crystal; space group; system; functional; remark; energy of substitution [eV]
Hf2Ti3Nb3C4; P3m1; substitutional N on the C site (N_C) (site 3 of 4), 1 in 16; HSE06; -; -1.30
α-iron disilicide; -; substitutional Ir on the Si site (Ir_Si), 1 in 16; PBEsol; -; 0.80
K4Na2AsBi; P-6m2; substitutional Se on the Bi site (Se_Bi), 1 in 4; mBEEF; doubtful: it includes the strain energy of another functional's geometry; -1.19
AgBi2O3F; P21/m; Pb substituting for Ag, 1 in 4; PBEsol; -; -0.14
ordered Cd0.8Zn0.2S; I-4; substitutional As on the S site (As_S) (next to 4 Cd), 1 in 15; LAK; doubtful: it includes the strain energy of another functional's geometry; 2.77
Nb4Mo3Ru7; P2/m; Ta substituting for Mo (8-fold site), 1 in 6; PET-OMAD-S (machine-learned potential); -; -1.12
δ-Pd2Al3; -; substitutional Co on the Pd site (Co_Pd), 1 in 18; r2SCAN+rVV10; -; 1.00
In2PBi; I-42d; substitutional Sb on the Bi site (Sb_Bi), 1 in 8; PBEsol; -; -0.28
CdZn3S2Te2; P-4m2; substitutional Cl on the S site (Cl_S), 1 in 8; r2SCAN+SOC; -; 1.35
Y2Ni4ZnGe3; C222; substitutional Cu on the Ni site (Cu_Ni) (site 2 of 3), 1 in 12; PET-OMat-S (machine-learned potential); -; 0.42
Ag4Zn5; I4/mmm; substitutional Au on the Zn site (Au_Zn) (next to 4 Ag and 8 Zn), 1 in 15; AM05; doubtful: it includes the strain energy of another functional's geometry; -0.16
orthorhombic palladium monosilicide; -; substitutional Pt on the Pd site (Pt_Pd), 1 in 16; r2SCAN-L; doubtful: it includes the strain energy of another functional's geometry; -0.36
LiNi2Si; Fm-3m; substitutional Ga on the Si site (Ga_Si), 1 in 8; PET-OMAD-S (machine-learned potential); -; 0.72
Sr2CaPt7Al2; C2/m; Zn substituting for Al, 1 in 6; PBEsol; -; 1.05
LaNiGe3; I4mm; substitutional Sb on the Ge site (Sb_Ge) (5-fold site), 1 in 15; PBEsol; -; 0.66
Ni3Zn4; P63/m; substitutional In on the Zn site (In_Zn) (next to 9 Ni and 3 Zn), 1 in 16; r²SCAN; -; 0.32
SnSi4CGe4; I-4m2; substitutional P on the C site (P_C), 1 in 5; PBEsol; -; -3.30
HfRhPtAl; I-4m2; Sc substituting for Hf, 1 in 8; r²SCAN; -; -0.42
moncheite (platinum ditelluride); -; substitutional Ga on the Pt site (Ga_Pt), 1 in 9; r²SCAN; -; 0.75
Ge11Si; C2; substitutional Ga on the Ge site (Ga_Ge) (site 1 of 6), 1 in 44; r2SCAN+SOC; doubtful: it includes the strain energy of another functional's geometry; -0.08
Sc5C; R-3m; substitutional B on the C site (B_C), 1 in 4; LDA; doubtful: it includes the strain energy of another functional's geometry; 1.70
Ti3ZnAl; C2/c; substitutional Hg on the Al site (Hg_Al), 1 in 6; BEEF-vdW; doubtful: it includes the strain energy of another functional's geometry; 1.09
AuAgC4N4; P2/c; As substituting for N (site 2 of 2), 1 in 16; r2SCAN+D3(BJ)-ATM; -; 2.23
La3BiO; R-3m; C substituting for O, 1 in 7; HSE06; doubtful: it includes the strain energy of another functional's geometry; 4.55
TiCo2Al; P4/mmm; substitutional Zr on the Ti site (Zr_Ti), 1 in 8; optPBE-vdW; -; 0.57
B5N4P; I-4; S substituting for N, 1 in 16; AM05; doubtful: it includes the strain energy of another functional's geometry; 5.05
MgAl2O4 (magnesium aluminate); Cmcm; substitutional Re on the Mg site (Re_Mg), 1 in 6; HSE06; doubtful: it includes the strain energy of another functional's geometry; 8.77
TiRhCoIn; I-4m2; substitutional Mn on the Co site (Mn_Co), 1 in 8; PBEsol; -; 0.37
Au3Cu; Pm-3m; substitutional Sn on the Au site (Sn_Au), 1 in 24; r²SCAN; -; 0.21
Zr3O; R-3c; substitutional Se on the O site (Se_O), 1 in 8; PBEsol; -; 4.76
LaIrAl2; R3m; In substituting for Al (site 2 of 2), 1 in 16; PBEsol; -; 0.45
B20 PtAl; P213; Co substituting for Al, 1 in 16; HSE06; -; 1.87